First-principles data

Q: What does r2SCAN+rVV10 give for tetragonal EuSb2O4Cl (No. 123)?
A: The maximum local magnetic moment is 5.98 Bohr magnetons, the μ_0M is 0.00 T and the energy advantage of parallel spin alignment over the best alternative arrangement is -3 meV per magnetic atom.

Task: estimate the DFT-PBE result for trigonal TlPt2Se3 (thallium platinum selenide) (No. 164).
Answer: total magnetic moment per atom 0.00 Bohr magnetons per atom

Q: What does hybrid DFT (HSE06) give for trigonal SrCa5P4 (strontium calcium phosphide) (No. 164)?
A: The total magnetic moment per atom is 0.00 Bohr magnetons per atom.

Task: estimate the DFT (r2SCAN) result for AuCdSn3 (R-3m).
Answer: density 7.56 g/cc, decomposition energy (negative if stable) 50 meV per atom, cohesive energy of the solid 2.92 eV per atom and electronic density of states at the Fermi level N(E_F) 0.28 per eV per atom

Q: What does DFT (r2SCAN) give for triclinic CaBeSiO4 (No. 1)?
A: The calculated direct gap E_g^dir is 6.06 eV.

Q: What does DFT (r2SCAN) give for hexagonal V3Ni3BeSi2 (vanadium nickel beryllium silicide) (No. 189)?
A: The mean atomic volume is 11.6 Å³ per atom.

Q: What does r2SCAN+U give for orthorhombic NaTlFe2O6 (sodium thallium iron oxide) (No. 31)?
A: The formation energy per atom is -1.26 eV per atom.

Task: estimate the r2SCAN+rVV10 result for BiBeCl5 (P21/c).
Answer: mean atomic volume 25.1 Å³ per atom

Q: What does DFT (r2SCAN) give for Ti3Fe3SiAs2 (P-62m)?
A: The mean atomic volume is 13.7 Å³ per atom.

Q: What does DFT (r2SCAN) give for trigonal BiOsTcO6 (bismuth osmium technetium oxide) (No. 149)?
A: The total magnetic moment per atom is 0.00 Bohr magnetons per atom.

Q: What does DFT (r2SCAN) give for cubic intermetallic TaRh2Zn (No. 225)?
A: The density is 12.87 g/cc, the decomposition energy (negative if stable) is -87 meV per atom, the cohesive energy of the solid is 5.68 eV per atom and the electronic density of states at the Fermi level N(E_F) is 0.67 per eV per atom.

Task: estimate the DFT (r2SCAN) result for La2Al3I12Br3 (R32).
Answer: total magnetic moment per atom 0.00 Bohr magnetons per atom